Computed values

1. delafossite YCuO2 in R-3m, +2.4% biaxial strain in the (10-10) plane: PBEsol energy difference ΔE with respect to the unstrained lattice 12.90 meV/atom, mean in-plane stress (negative in compression) 5.900 GPa